FeNbGe (Pnma, No. 62), (100)-oriented surface, 12.5 Å slab by PBEsol => electron work function 4.9 eV
Al<sub>3</sub>GaLa (I4mm, No. 107), (100)-oriented surface, 4.3 Å slab by LDA (remark: doubtful: it includes the strain energy of another functional's geometry) => surface energy per unit area 1.2 J/m^2
La<sub>8</sub>GeSe<sub>4</sub>S<sub>3</sub> (R-3m, No. 166), neutral missing Se atom (site 1 of 2), supercell of 32 atoms by r2SCAN => density of states N(E) averaged over approximately E<sub>F</sub> ± 0.4 eV 0.534 states/eV per atom
InRhIrZr (I-4m2, No. 119) by HSE12s => density of states N(E) averaged over approximately E<sub>F</sub> ± 0.4 eV 0.204 states/eV per atom